We ran r2SCAN meta-GGA on an O atom (neighbours Ga at 1.82 Å (which has 4 O), Ga at 1.84 Å (4 O), Ga at 2.01 Å (5 O); 2.35 Å from the defect) at interstitial H (charge -1; as H on metal; nearest metals In at 1.7 Å, Ga at 1.9 Å, Ga at 2.9 Å, In at 3.4 Å and In at 3.5 Å) in amorphous InGaZnO4 (remark: such values missed their lab check; a learned potential made the glass; usually not the lowest form at this charge) and found that its C_Q(¹⁷O) is 5.03 MHz and its asymmetry η_Q of the quadrupole coupling tensor is 0.63.